Computed values

Compound & Space group & Case & Theory & Remark & E_f [eV] \\
\hline
In₂GaAl₃Sb₆ (indium gallium aluminum antimonide) & P-4m2 & neutral Al self-interstitial, 24-site supercell, all Δμ = 0 relative to the elemental phases & r2SCAN+D3(BJ)-ATM & doubtful: it includes the strain energy of another functional's geometry & 2.42 \\
CrNi₆Sb (chromium nickel antimonide) & P4/mmm & neutral H interstitial defect, 32-site supercell, all Δμ = 0 relative to the elemental phases & DFT (PBEsol) & - & -0.19 \\
Hf₄S₉SeZr & P3m1 & neutral S self-interstitial, 45-site supercell, all Δμ = 0 relative to the elemental phases & SevenNet-l3i5+D3(BJ) (machine-learned potential) & - & 1.20 \\
SnSi7C2Ge6 & Imm2 & neutral Sn-on-Si antisite (next to 2 C and 2 Ge), 32-atom cell, from the pure elements & AM05 & doubtful: it includes the strain energy of another functional's geometry & -0.57 \\
MgAgCl₃ (magnesium silver chloride) & P2₁/m & neutral missing Ag atom, 40-site supercell, all Δμ = 0 relative to the elemental phases & BLYP & doubtful: it includes the strain energy of another functional's geometry & 0.88 \\
ordered Ga₀.₇₅Al₀.₂₅As & P2₁ & neutral antisite Ga on the As sublattice (site 4 of 4), 64-site supercell, all Δμ = 0 relative to the elemental phases & hybrid DFT (HSE06) & doubtful: it includes the strain energy of another functional's geometry & 1.61 \\
Y6In2NO & Fm-3m & neutral O vacancy, 40-atom cell, from the pure elements & MACE-MPA-0 (machine-learned potential) & - & 6.47 \\
Pb3CdSn3Te7 & P1 & neutral Pb-on-Te antisite (site 4 of 7), 28-atom cell, from the pure elements & r2SCAN-L & doubtful: it includes the strain energy of another functional's geometry & 2.01 \\
ordered InAs₀.₅Sb₀.₅ & Pm & neutral antisite Sb on the In sublattice (site 3 of 6), 24-site supercell, all Δμ = 0 relative to the elemental phases & TM & doubtful: it includes the strain energy of another functional's geometry & 1.48 \\
TiPt₄Ni₃Si₈ (titanium platinum nickel silicide) & Pm & neutral antisite Ni on the Pt sublattice (site 2 of 4), 32-site supercell, all Δμ = 0 relative to the elemental phases & AM05 & doubtful: it includes the strain energy of another functional's geometry & 0.53 \\
AsGa₇P₂Sb₄ & R3m & neutral missing P atom (site 2 of 2), 42-site supercell, all Δμ = 0 relative to the elemental phases & hybrid DFT (HSE06) & doubtful: it includes the strain energy of another functional's geometry & 2.78 \\
Zr8C4O3 & C2/m & neutral O vacancy (site 1 of 2), 30-atom cell, from the pure elements & SevenNet-0 (machine-learned potential) & - & 4.97 \\